Simulation summary

tetragonal Li2CaTiO4 (space group I-42m, no. 121) | HSE06 | ΔH_f: -2.80 eV atom⁻¹
rhombohedral NaNiCoF6 (space group R3, no. 146) | r2SCAN | atomization energy per atom: 4.12 eV atom⁻¹
triclinic Ca2HgTeO6 (space group P-1, no. 2), gap: HSE06, wavelength: 589, thickness: 500 | r2SCAN with independent particles and HSE06's gap | independent-particle electronic dielectric constant: 3.94
γ-LiAlO2 | r2SCAN | mass per unit volume: 2.63 g/cm^3 | formation energy with respect to competing phases: 11 meV per atom | atomization energy per atom: 5.67 eV atom⁻¹ [measured: density = 2.55 g/cm³ (γ)]